Computed values

When CaPd3 [Pm-3m] is calculated with r2SCAN meta-GGA, the density is 8.73 g/cm³, the energy above competing phases is 47 meV/atom, the cohesive energy is 4.12 eV/atom and the states at Fermi level is 0.73 per eV per atom.
When Nb2Mn3Co [P63/mmc] is calculated with r2SCAN meta-GGA, the density is 8.10 g/cm³, the energy above competing phases is 40 meV/atom, the cohesive energy is 4.63 eV/atom and the states at Fermi level is 0.79 per eV per atom.
We ran r2SCAN meta-GGA on Sc2MgO [R-3m, rhombohedral] and found that its density is 3.13 g/cm³, its energy above competing phases is 60 meV/atom, its cohesive energy is 4.73 eV/atom and its states at Fermi level is 0.63 per eV per atom.
We ran r²SCAN+U on Li2CrF6 [P21/c, monoclinic] and found that its density is 3.25 g/cm³ and its energy above competing phases is -51 meV/atom.